DFT results

monoclinic Cm2OS2 (P21/c); r²SCAN; formation energy from the elements: -2.76 eV atom⁻¹